Formula & Space group & System & Functional & Result \\
\hline
orthorhombic tungsten molybdenum silicide WMo2Si6 & C222 & +0.75% (010) biaxial strain & GGA-PBE & strain energy per atom 2.272 meV atom⁻¹; avg. in-plane stress (+ = tension) 3.577 GPa \\
Hf1 S2 Se2 Sn1 & - & atomically thin sheet, uniaxial strain εyy = -1.5%, y in-plane and ⊥ shortest lattice vector & MACE-MPA-0 (machine-learned potential) & strain energy per atom 1.553 meV atom⁻¹; uniaxial stress as force per unit width (positive for tension) -0.805 N/m \\
tetragonal molybdenum tungsten oxide MoWO6 & P4/mmm & (001)-plane biaxial strain: +1.5%, cell clamped out of plane & GGA-PBEsol & strain energy per atom 12.31 meV atom⁻¹; avg. in-plane stress (+ = tension) 9.113 GPa \\
monoclinic As2 In4 N1 P1 & Pm & +2.4% axial strain in the [010] direction & GGA-PBE & strain energy per atom 3.325 meV atom⁻¹; applied uniaxial stress (σ > 0 for tension) 1.811 GPa \\